Calculated properties

crystal & theory & K$_{0}$ [GPa] & experimental value \\
\hline
cubic perovskite MnKF$_{3}$ & HSE06 & 66 & bulk modulus 64 GPa (cubic perovskite, 298 K, Murnaghan equation of state fit, X-ray diffraction under pressure) \\